When a defect pair of a nitrogen atom occupying an oxygen lattice site and a zinc atom occupying a tin lattice site in rutile SnO2 (charge +2, spin 1/2, about C1 symmetry, nucleus: Sn with 6 O at 1.99 to 2.26 Å, 3.17 Å from the atom with the most spin) is calculated with PBEsol on HSE06 geometries (remark: the isotropic part lacks core polarization), the Fermi contact term of the ¹¹⁹Sn hyperfine interaction is -344 MHz and the ¹¹⁹Sn dipolar hyperfine coupling T (A∥ = a_iso + 2T) is -19.2 MHz.